First-principles data

transition-state theory on r²SCAN+rVV10 (no better than guessing on published processes) gives the initial uptake of tricarbonyl(trimethylenemethane)ruthenium after the inhibitor 3-hexyne (100 Pa; a layer with a one-molecule gap in each cell wherever it stays) on amorphous MoO3 surface (4.1 OH nm⁻²) representing the native oxide on Mo relative to the amorphous SiO2 surface (4.1 OH nm⁻²) (at 10 Pa precursor) (remark: this method missed its lab check on sticking probabilities; first steps on ideal surfaces, not a film's selectivity; one patch of a glass that a learned potential made; the limits are for a further step that takes 1 s or no time; the reference surface relaxed to a lower form; the slab has a lower form; this approach missed its lab check on selectivity; uptake on oxidised Mo is rough) a lower bound on log10 of the oxidized Mo:SiO2 uptake-rate ratio at 250 °C of -8.2, a lower bound on log10 of the oxidized Mo:SiO2 uptake-rate ratio at 350 °C of -7.3, an upper limit of the common logarithm of the ratio of the uptake rate on oxidized molybdenum to that on SiO2 at 250 °C of -5.5 and an upper limit of the common logarithm of the ratio of the uptake rate on oxidized molybdenum to that on SiO2 at 350 °C of -2.5.